{"formula": "Se vacancy plus one F atom near the interface of amorphous HfO2 on monolayer WSe2", "case": "1.6 Å into the monolayer WSe2 from interface 1", "xc": "r2SCAN+rVV10", "remark": "one site in one model; includes a wider rearrangement of the stack; its depth differs with its charge; not checked against measurements", "binding energy (positive if bound) relative to interstitial F 1.8 Å into the amorphous HfO2 (Fermi level at the CBM of monolayer WSe2) [eV]": 0.62}